First-principles data

With r²SCAN, we obtain for Na5CuAs2 in P6_3/mmc an E_above_hull of 19 meV per atom, an E_coh per atom of 2.37 eV/atom and a D_calc of 2.86 g/cm3.